crystal; system; theory; remark; result
Ga in place of Si at the interface of NiSi(001) on Si(001); 1.12×10¹⁴ per cm²; HSE06; "the contact is strongly strained; an idealized interface; the same calculation in r2SCAN failed its lab check"; "energy of segregation from the silicon interior to the interface -1.47 eV; segregation energy E_seg from the NiSi interior -0.55 eV; partitioning energy (bulk NiSi minus bulk Si) -0.92 eV"
Ir substituting for Ti at the C49-TiSi₂(131)/Si(111) interface; 1.3×10¹⁴ per cm²; HSE06; "another sort of site lies lower; an idealized interface; the same calculation in r2SCAN failed its lab check"; "segregation energy from bulk C49-TiSi₂ -2.44 eV; Schottky barrier height change for electrons relative to the clean interface -0.14 eV"